- gaseous ScCl2(NEtMe), name: dichloro(ethylmethylamido)scandium: binary-encounter-Bethe (BEB) theory on Hartree-Fock orbitals with an ωB97M-V threshold (remark: not checked against measurements; Hartree-Fock's electronic state may differ from DFT's) ⟨σ_ion v⟩ for Maxwellian electrons at kT_e = 2 eV 4.3e-16 m³/s, ⟨σ_ion v⟩ for Maxwellian electrons at kT_e = 3 eV 3.6e-15 m³/s, ⟨σ_ion v⟩ for Maxwellian electrons at kT_e = 5 eV 2.4e-14 m³/s, ⟨σ_ion v⟩ for Maxwellian electrons at kT_e = 10 eV 1.3e-13 m³/s
- gaseous BO2, name: boron dioxide: binary-encounter-Bethe (BEB) theory on Hartree-Fock orbitals with an ωB97M-V threshold (remark: not checked against measurements) ⟨σ_ion v⟩ for Maxwellian electrons at kT_e = 2 eV 1.4e-17 m³/s, ⟨σ_ion v⟩ for Maxwellian electrons at kT_e = 3 eV 2e-16 m³/s, ⟨σ_ion v⟩ for Maxwellian electrons at kT_e = 5 eV 2.2e-15 m³/s, ⟨σ_ion v⟩ for Maxwellian electrons at kT_e = 10 eV 1.7e-14 m³/s
- gaseous IrO2Br, name: bromodioxoiridium: binary-encounter-Bethe (BEB) theory on Hartree-Fock orbitals with an ωB97M-V threshold (remark: not checked against measurements; Hartree-Fock's electronic state may differ from DFT's) ⟨σ_ion v⟩ for Maxwellian electrons at kT_e = 2 eV 1.5e-16 m³/s, ⟨σ_ion v⟩ for Maxwellian electrons at kT_e = 3 eV 1.4e-15 m³/s, ⟨σ_ion v⟩ for Maxwellian electrons at kT_e = 5 eV 1.1e-14 m³/s, ⟨σ_ion v⟩ for Maxwellian electrons at kT_e = 10 eV 6.1e-14 m³/s
- gaseous Fe(CO)3(NCMe), name: (acetonitrile)tricarbonyliron: binary-encounter-Bethe (BEB) theory on Hartree-Fock orbitals with an ωB97M-V threshold (remark: not checked against measurements; Hartree-Fock's electronic state may differ from DFT's) ⟨σ_ion v⟩ for Maxwellian electrons at kT_e = 2 eV 5.8e-16 m³/s, ⟨σ_ion v⟩ for Maxwellian electrons at kT_e = 3 eV 3.1e-15 m³/s, ⟨σ_ion v⟩ for Maxwellian electrons at kT_e = 5 eV 1.7e-14 m³/s, ⟨σ_ion v⟩ for Maxwellian electrons at kT_e = 10 eV 9.3e-14 m³/s
- gaseous TaCl4(NH2), name: amidotetrachlorotantalum: binary-encounter-Bethe (BEB) theory on Hartree-Fock orbitals with an ωB97M-V threshold (remark: not checked against measurements; Hartree-Fock's electronic state may differ from DFT's) ⟨σ_ion v⟩ for Maxwellian electrons at kT_e = 2 eV 2.4e-16 m³/s, ⟨σ_ion v⟩ for Maxwellian electrons at kT_e = 3 eV 2.5e-15 m³/s, ⟨σ_ion v⟩ for Maxwellian electrons at kT_e = 5 eV 2e-14 m³/s, ⟨σ_ion v⟩ for Maxwellian electrons at kT_e = 10 eV 1.2e-13 m³/s
- gaseous Al(iPr)Cl2, name: dichloro(isopropyl)aluminium: binary-encounter-Bethe (BEB) theory on Hartree-Fock orbitals with an ωB97M-V threshold (remark: not checked against measurements) ⟨σ_ion v⟩ for Maxwellian electrons at kT_e = 2 eV 2.7e-16 m³/s, ⟨σ_ion v⟩ for Maxwellian electrons at kT_e = 3 eV 2.6e-15 m³/s, ⟨σ_ion v⟩ for Maxwellian electrons at kT_e = 5 eV 2e-14 m³/s, ⟨σ_ion v⟩ for Maxwellian electrons at kT_e = 10 eV 1.1e-13 m³/s
- gaseous MePO3H2, name: methylphosphonic acid: binary-encounter-Bethe (BEB) theory on Hartree-Fock orbitals with an ωB97M-V threshold (remark: not checked against measurements) ⟨σ_ion v⟩ for Maxwellian electrons at kT_e = 2 eV 7.8e-17 m³/s, ⟨σ_ion v⟩ for Maxwellian electrons at kT_e = 3 eV 8.8e-16 m³/s, ⟨σ_ion v⟩ for Maxwellian electrons at kT_e = 5 eV 7.7e-15 m³/s, ⟨σ_ion v⟩ for Maxwellian electrons at kT_e = 10 eV 5.1e-14 m³/s
- gaseous Hf(OtBu)3, name: tris(tert-butoxo)hafnium: binary-encounter-Bethe (BEB) theory on Hartree-Fock orbitals with an ωB97M-V threshold (remark: not checked against measurements; Hartree-Fock's electronic state may differ from DFT's) ⟨σ_ion v⟩ for Maxwellian electrons at kT_e = 2 eV 1.6e-15 m³/s, ⟨σ_ion v⟩ for Maxwellian electrons at kT_e = 3 eV 8.7e-15 m³/s, ⟨σ_ion v⟩ for Maxwellian electrons at kT_e = 5 eV 4.9e-14 m³/s, ⟨σ_ion v⟩ for Maxwellian electrons at kT_e = 10 eV 2.6e-13 m³/s
- gaseous SiMe3(NCO), name: (isocyanato)trimethylsilane: binary-encounter-Bethe (BEB) theory on Hartree-Fock orbitals with an ωB97M-V threshold (remark: not checked against measurements) ⟨σ_ion v⟩ for Maxwellian electrons at kT_e = 2 eV 2.3e-16 m³/s, ⟨σ_ion v⟩ for Maxwellian electrons at kT_e = 3 eV 2.1e-15 m³/s, ⟨σ_ion v⟩ for Maxwellian electrons at kT_e = 5 eV 1.6e-14 m³/s, ⟨σ_ion v⟩ for Maxwellian electrons at kT_e = 10 eV 9.5e-14 m³/s
- gaseous LaMe2, name: dimethyllanthanum: binary-encounter-Bethe (BEB) theory on Hartree-Fock orbitals with an ωB97M-V threshold (remark: not checked against measurements; Hartree-Fock's electronic state may differ from DFT's) ⟨σ_ion v⟩ for Maxwellian electrons at kT_e = 2 eV 3.9e-15 m³/s, ⟨σ_ion v⟩ for Maxwellian electrons at kT_e = 3 eV 1.4e-14 m³/s, ⟨σ_ion v⟩ for Maxwellian electrons at kT_e = 5 eV 4.5e-14 m³/s, ⟨σ_ion v⟩ for Maxwellian electrons at kT_e = 10 eV 1.4e-13 m³/s
- gaseous GeCl3(NHMe), name: trichloro(methylamino)germane: binary-encounter-Bethe (BEB) theory on Hartree-Fock orbitals with an ωB97M-V threshold (remark: not checked against measurements) ⟨σ_ion v⟩ for Maxwellian electrons at kT_e = 2 eV 2.5e-16 m³/s, ⟨σ_ion v⟩ for Maxwellian electrons at kT_e = 3 eV 2.4e-15 m³/s, ⟨σ_ion v⟩ for Maxwellian electrons at kT_e = 5 eV 1.9e-14 m³/s, ⟨σ_ion v⟩ for Maxwellian electrons at kT_e = 10 eV 1.1e-13 m³/s
- gaseous SiMe2Br2, name: dibromodimethylsilane: binary-encounter-Bethe (BEB) theory on Hartree-Fock orbitals with an ωB97M-V threshold (remark: not checked against measurements) ⟨σ_ion v⟩ for Maxwellian electrons at kT_e = 2 eV 3.6e-16 m³/s, ⟨σ_ion v⟩ for Maxwellian electrons at kT_e = 3 eV 3.2e-15 m³/s, ⟨σ_ion v⟩ for Maxwellian electrons at kT_e = 5 eV 2.2e-14 m³/s, ⟨σ_ion v⟩ for Maxwellian electrons at kT_e = 10 eV 1.2e-13 m³/s
- gaseous Ga(NCO)3, name: tris(isocyanato)gallium: binary-encounter-Bethe (BEB) theory on Hartree-Fock orbitals with an ωB97M-V threshold (remark: not checked against measurements) ⟨σ_ion v⟩ for Maxwellian electrons at kT_e = 2 eV 1.2e-16 m³/s, ⟨σ_ion v⟩ for Maxwellian electrons at kT_e = 3 eV 1.3e-15 m³/s, ⟨σ_ion v⟩ for Maxwellian electrons at kT_e = 5 eV 1.1e-14 m³/s, ⟨σ_ion v⟩ for Maxwellian electrons at kT_e = 10 eV 7e-14 m³/s
- gaseous BMe(OMe)2, name: dimethoxy(methyl)borane: binary-encounter-Bethe (BEB) theory on Hartree-Fock orbitals with an ωB97M-V threshold (remark: not checked against measurements) ⟨σ_ion v⟩ for Maxwellian electrons at kT_e = 2 eV 1.3e-16 m³/s, ⟨σ_ion v⟩ for Maxwellian electrons at kT_e = 3 eV 1.4e-15 m³/s, ⟨σ_ion v⟩ for Maxwellian electrons at kT_e = 5 eV 1.2e-14 m³/s, ⟨σ_ion v⟩ for Maxwellian electrons at kT_e = 10 eV 7.3e-14 m³/s
- gaseous BMe2(NCO), name: (isocyanato)dimethylborane: binary-encounter-Bethe (BEB) theory on Hartree-Fock orbitals with an ωB97M-V threshold (remark: not checked against measurements) ⟨σ_ion v⟩ for Maxwellian electrons at kT_e = 2 eV 1.3e-16 m³/s, ⟨σ_ion v⟩ for Maxwellian electrons at kT_e = 3 eV 1.3e-15 m³/s, ⟨σ_ion v⟩ for Maxwellian electrons at kT_e = 5 eV 1.1e-14 m³/s, ⟨σ_ion v⟩ for Maxwellian electrons at kT_e = 10 eV 6.5e-14 m³/s
- gaseous YCl3(NCMe), name: (acetonitrile)trichloroyttrium: binary-encounter-Bethe (BEB) theory on Hartree-Fock orbitals with an ωB97M-V threshold (remark: not checked against measurements; Hartree-Fock's electronic state may differ from DFT's) ⟨σ_ion v⟩ for Maxwellian electrons at kT_e = 2 eV 3.9e-16 m³/s, ⟨σ_ion v⟩ for Maxwellian electrons at kT_e = 3 eV 3.7e-15 m³/s, ⟨σ_ion v⟩ for Maxwellian electrons at kT_e = 5 eV 2.6e-14 m³/s, ⟨σ_ion v⟩ for Maxwellian electrons at kT_e = 10 eV 1.3e-13 m³/s
- gaseous Rh(OMe)3, name: trimethoxorhodium: binary-encounter-Bethe (BEB) theory on Hartree-Fock orbitals with an ωB97M-V threshold (remark: not checked against measurements; Hartree-Fock's electronic state may differ from DFT's) ⟨σ_ion v⟩ for Maxwellian electrons at kT_e = 2 eV 3.1e-16 m³/s, ⟨σ_ion v⟩ for Maxwellian electrons at kT_e = 3 eV 2.5e-15 m³/s, ⟨σ_ion v⟩ for Maxwellian electrons at kT_e = 5 eV 1.8e-14 m³/s, ⟨σ_ion v⟩ for Maxwellian electrons at kT_e = 10 eV 1e-13 m³/s
- gaseous MgI(OH), name: hydroxoiodomagnesium: binary-encounter-Bethe (BEB) theory on Hartree-Fock orbitals with an ωB97M-V threshold (remark: not checked against measurements) ⟨σ_ion v⟩ for Maxwellian electrons at kT_e = 2 eV 5.3e-16 m³/s, ⟨σ_ion v⟩ for Maxwellian electrons at kT_e = 3 eV 3.8e-15 m³/s, ⟨σ_ion v⟩ for Maxwellian electrons at kT_e = 5 eV 2.1e-14 m³/s, ⟨σ_ion v⟩ for Maxwellian electrons at kT_e = 10 eV 8.8e-14 m³/s
- gaseous PtBr4, name: platinum tetrabromide: binary-encounter-Bethe (BEB) theory on Hartree-Fock orbitals with an ωB97M-V threshold (remark: not checked against measurements; Hartree-Fock's electronic state may differ from DFT's; a ground state's spin is unsure) ⟨σ_ion v⟩ for Maxwellian electrons at kT_e = 2 eV 5.8e-16 m³/s, ⟨σ_ion v⟩ for Maxwellian electrons at kT_e = 3 eV 4.8e-15 m³/s, ⟨σ_ion v⟩ for Maxwellian electrons at kT_e = 5 eV 3e-14 m³/s, ⟨σ_ion v⟩ for Maxwellian electrons at kT_e = 10 eV 1.5e-13 m³/s
- gaseous HfCl3(OtBu), name: (tert-butoxo)trichlorohafnium: binary-encounter-Bethe (BEB) theory on Hartree-Fock orbitals with an ωB97M-V threshold (remark: not checked against measurements; Hartree-Fock's electronic state may differ from DFT's) ⟨σ_ion v⟩ for Maxwellian electrons at kT_e = 2 eV 3.4e-16 m³/s, ⟨σ_ion v⟩ for Maxwellian electrons at kT_e = 3 eV 3.5e-15 m³/s, ⟨σ_ion v⟩ for Maxwellian electrons at kT_e = 5 eV 2.7e-14 m³/s, ⟨σ_ion v⟩ for Maxwellian electrons at kT_e = 10 eV 1.5e-13 m³/s
- gaseous OCH3, name: methoxy radical: binary-encounter-Bethe (BEB) theory on Hartree-Fock orbitals with an ωB97M-V threshold (remark: not checked against measurements) ⟨σ_ion v⟩ for Maxwellian electrons at kT_e = 2 eV 3.8e-17 m³/s, ⟨σ_ion v⟩ for Maxwellian electrons at kT_e = 3 eV 4e-16 m³/s, ⟨σ_ion v⟩ for Maxwellian electrons at kT_e = 5 eV 3.4e-15 m³/s, ⟨σ_ion v⟩ for Maxwellian electrons at kT_e = 10 eV 2.2e-14 m³/s
- gaseous GaMe(iBu), name: isobutyl(methyl)gallium: binary-encounter-Bethe (BEB) theory on Hartree-Fock orbitals with an ωB97M-V threshold (remark: not checked against measurements) ⟨σ_ion v⟩ for Maxwellian electrons at kT_e = 2 eV 8.8e-16 m³/s, ⟨σ_ion v⟩ for Maxwellian electrons at kT_e = 3 eV 4.9e-15 m³/s, ⟨σ_ion v⟩ for Maxwellian electrons at kT_e = 5 eV 2.6e-14 m³/s, ⟨σ_ion v⟩ for Maxwellian electrons at kT_e = 10 eV 1.2e-13 m³/s
- gaseous Bi(OMe)3, name: trimethoxobismuth: binary-encounter-Bethe (BEB) theory on Hartree-Fock orbitals with an ωB97M-V threshold (remark: not checked against measurements) ⟨σ_ion v⟩ for Maxwellian electrons at kT_e = 2 eV 2.7e-16 m³/s, ⟨σ_ion v⟩ for Maxwellian electrons at kT_e = 3 eV 2.5e-15 m³/s, ⟨σ_ion v⟩ for Maxwellian electrons at kT_e = 5 eV 1.8e-14 m³/s, ⟨σ_ion v⟩ for Maxwellian electrons at kT_e = 10 eV 1e-13 m³/s
- gaseous Nb(O)Me, name: methyloxoniobium: binary-encounter-Bethe (BEB) theory on Hartree-Fock orbitals with an ωB97M-V threshold (remark: not checked against measurements; Hartree-Fock's electronic state may differ from DFT's) ⟨σ_ion v⟩ for Maxwellian electrons at kT_e = 2 eV 6e-16 m³/s, ⟨σ_ion v⟩ for Maxwellian electrons at kT_e = 3 eV 3.4e-15 m³/s, ⟨σ_ion v⟩ for Maxwellian electrons at kT_e = 5 eV 1.7e-14 m³/s, ⟨σ_ion v⟩ for Maxwellian electrons at kT_e = 10 eV 7.5e-14 m³/s